DFT results

Compound  Symmetry  System  Method  Remark  Total energy with respect to the P3m1 configuration with 10% unlike-atom pairs [meV/atom]
hexagonal W2TiCr2N5  P-6m2, hexagonal  ordered, space group P-6m2, 10% unlike pairs  r2SCAN  doubtful: it includes the strain energy of another functional's geometry  0.598